Calculated properties

* sodium orthotellurate in #14: diffusion Monte Carlo on cohesion (with LDA's fixed nodes) DMC cohesive energy 3.51 eV atom⁻¹
* Mo2PuSi2C in #123: r²SCAN formation enthalpy -0.46 eV atom⁻¹
* TaCoB2 in Pnma: r²SCAN magnetic moment 0.00 μB/atom
* MgLi2GeTe4 in #82: r²SCAN mass density 4.09 g/cc, formation energy with respect to competing phases 8 meV/atom, cohesive energy Ec 2.96 eV atom⁻¹
* Sn2Cd2Sb3N in #5, (001) facet: r²SCAN surface energy γ 0.41 J/m²
* RhSn in Pnma: r²SCAN formation enthalpy -0.49 eV atom⁻¹
* InBiTe in #156, (11-20) facet: r2SCAN+rVV10 surface energy γ 0.64 J/m²
* Ti3Ca2O8 in #12: HSE theoretical bandgap 4.42 eV
* calcite-type scandium orthoborate in #167: AFQMC on cohesion (against r2SCAN) change in cohesive energy on going from DFT to auxiliary-field QMC -0.05 eV atom⁻¹
* Ti2Cr2LaCa3O12 in #6: r²SCAN max. atomic moment 1.99 Bohr magnetons, saturation magnetization 0.00 T, energy of the lowest non-ferromagnetic order relative to the ferromagnetic state -8 meV per magnetic atom
* InGeSe3 in #162: G0W0 with the Wannier-Mott model (from r2SCAN) (remark: estimated for the indirect exciton, with the direct one at 1.95 eV, and with the binding by the Wannier-Mott model) theoretical optical gap E_opt from G_0W_0 plus the Bethe-Salpeter equation 1.56 eV
* K2AgF4 in Cmce: r²SCAN (remark: the magnetic order is undecided) max. atomic moment 0.57 Bohr magnetons, saturation magnetization 0.09 T, energy of the lowest non-ferromagnetic order relative to the ferromagnetic state 0.0 meV per magnetic atom
* CoMnSi2 in #4, (011) facet: r²SCAN surface energy γ 1.90 J/m²
* Mn5V4O12 in C2/c: r2SCAN+U formation enthalpy -2.29 eV atom⁻¹
* Ag2SrSiS4 in #23, (001) facet: r2SCAN+rVV10 surface energy γ 0.56 J/m²
* CuPd4Fe3 in #123, (112) facet: r²SCAN work function 4.69 eV
* BiKO2 in #15: r²SCAN formation enthalpy -1.50 eV atom⁻¹
* Ga2Cu3Sr in #65: r²SCAN modulus of rigidity 40 GPa, modulus of elasticity 103 GPa
* Cu2ZnGeTeS3 in P1: r2SCAN+rVV10 mass density 5.02 g/cc, formation energy with respect to competing phases 48 meV/atom, cohesive energy Ec 3.66 eV atom⁻¹
* Ir2Zr2Ca in #139: r²SCAN bulk elastic modulus 125 GPa
* V3B2 in #127: r²SCAN mass density 5.93 g/cc, formation energy with respect to competing phases -61 meV/atom, cohesive energy Ec 6.08 eV atom⁻¹, N(EF) 0.31 per eV per atom; vs experimental value: density = 5.787 g/cm³ (X-ray density)
* AlHg2AgTe4 in #82: HSE theoretical bandgap 0.92 eV
* HgInAsSe in R3m: r2SCAN+rVV10 bulk elastic modulus 56 GPa
* Co4Fe5 in #139, double counting: fixed, bands: pbesol, kelvin: 600: PBEsol+DMFT at 600 K with a fixed double counting magnetic-ion character at the poorer band edge in DMFT, set to 0 if gapless or if a wide band determines the gap 0.00 %